DFT results

a-InGaZnO4 (cooling rate 3 K/ps), Ga atom (neighbours O at 1.83, 1.84, 1.86 and 1.88 Å; nearest metal Zn at 2.99 Å; 3.95 Å from the defect) at an O vacancy (charge +1; the missing O was bonded to 2 Ga and 1 Zn; nearest metals Ga at 1.6 Å, Zn at 1.7 Å, Ga at 2.1 Å, Zn at 3.6 Å and Zn at 3.6 Å); r²SCAN (remark: not checked against measurements; a learned potential made the glass; this method's Ga and In couplings were 30 to 70% too small in two measured radicals; the isotropic part lacks core polarization; this form is never the stable one in HSE06); isotropic ⁶⁹Ga hyperfine coupling: 39.0 MHz; principal ⁶⁹Ga hyperfine value (smallest in size): 36.3 MHz; principal ⁶⁹Ga hyperfine value (middle in size): 36.7 MHz; principal ⁶⁹Ga hyperfine value (largest in size): 44.1 MHz